Computed values

HSE06 on r2SCAN geometries run on amorphous InGaZnO4, In atom (bonded to 4 O; 3.01 Å from the defect) at an O vacancy (charge +2; the missing O was bonded to 2 In and 1 Zn; nearest metals In at 2.2 Å, Ga at 2.4 Å, Zn at 2.7 Å, Ga at 3.0 Å and In at 3.0 Å) (remark: such values missed their lab check, which had only other elements; a learned potential made the glass) finished: ¹¹⁵In quadrupolar coupling constant C_Q = 446 MHz
r2SCAN+rVV10 run on dimerized Si(100)-(2×1) with one terminal Si-H bond per dimer atom, etch step H(g) → H (on the site's neighbour Si), with none of the surface's bonds parted (the first reaction of H• near the Si-Si back bond of (*O)(*Si)(*SiH)SiH; O inserted in one of its back bonds), 1.18 nm² surface cell finished: interatomic distance between the newly bonded Si and H atoms in the product = 1.55 Å
r2SCAN run on SiC (carborundum) (space group No. 186), 4H polytype, pure shear stress on the (11-22) plane in the [-1-123] direction finished: lowest phonon frequency on a small supercell's q-grid at shear strain γ = 28% (zone-center acoustic modes omitted, negative for an unstable mode) = 3.58 THz
rev-vdW-DF2 run on NH3 adsorbed on bare Pd(111), coverage 0.95 per nm², intact (remark: the same calculation in r2SCAN+rVV10 missed its lab check) finished: binding energy to the surface (negative if bound) = -0.99 eV
rev-vdW-DF2 run on SiCl3 adsorbed on tetragonal MoSi2(110) with mixed Mo/Si termination (remark: this method missed its lab check) finished: formation energy relative to HCl(g), SiH4(g) and H2(g) = -3.99 eV
rev-vdW-DF2//PBE0-D3(BJ) run on the gas-phase reaction Si(CH3)3(N(C(CH3)(NCH3))(CH3)) → HMe-amd + Si(CH2)(CH3)2, HMe-amd: N,N'-dimethylacetamidine (remark: the same calculation in ωB97M-V missed its lab check on main-group barriers) finished: single-step activation enthalpy at 298 K = 246.2 kJ mol⁻¹
r2SCAN run on Ga-Zn-O in the amorphous phase (Ga:Zn at. ratio 2:1), Ga atom (neighbours O at 1.79, 1.82 and 1.83 Å; nearest metal Ga at 2.87 Å; 2.15 Å from the defect) at an O vacancy holding one H (charge 0; as H on metal; the missing O was bonded to 2 Ga and 1 Zn; nearest metals Zn at 1.6 Å, Ga at 1.9 Å, Ga at 2.2 Å, Zn at 3.3 Å and Zn at 3.6 Å) (remark: a learned potential made the glass; this form is never the stable one in HSE06) finished: spin-up minus spin-down s-electron count in the atomic PAW sphere = 0.020 electrons, p-orbital spin population in the atom's PAW sphere = 0.058 electrons, d-orbital spin population in the atom's PAW sphere = 0.019 electrons
r2SCAN run on tetragonal barium titanium oxide (space group No. 99), W substituting for Ti (W_Ti) (remark: the perfect host is probably unstable at 0 K) finished: shortest W–O bond length, q = +2 = 1.85 Å, W displacement from the ideal lattice site, charge state +2 = 0.10 Å, shortest W–O bond length, q = +1 = 1.92 Å, W displacement from the ideal lattice site, charge state +1 = 0.14 Å